Computed values

hydroxylated (101) surface of α-cristobalite SiO2, 4.9 OH nm⁻², all single silanols, reaction O-SbCl2* + H2S → O-SbCl(SH)* + HCl (co-reactant's ligand exchange; following O-H* + SbCl3 → O-SbCl2* + HCl; the grafted Sb is bonded to one O of the surface), slab model with a 1.63 nm² lateral cell by ωB97M-V//r²SCAN+rVV10 with a CCSD(T) cluster correction (remark: not checked against measurements) → adsorption energy before reaction (negative if bound) -0.44 eV, reaction energy (from the separated reactants to the separated products) 0.32 eV, reaction energy (from the separated reactants to the adsorbed products, before desorption) 0.21 eV, desorption energy of the gaseous product 0.11 eV